Crystal, Case, Theory, Remark, Position of the slab's highest occupied electronic level after the step and loss of any gaseous product (vacuum level set to zero) [eV], "E_LUMO of the reacted slab (E_vac = 0, any gas product removed) [eV]"
Si(111):H (1 H per top Si), "etch step (*Si)Si(OH)3 + H2O(g) → *SiH + Si(OH)4(g) (H2O breaking the last Si-Si back bond; once the site has reacted with 2 H2O), simulation cell of 1.15 nm²", r2SCAN+rVV10, "its k-points omit Γ, so the gap may be too wide; may include the relief of strain in an etched pit", -5.07, -3.58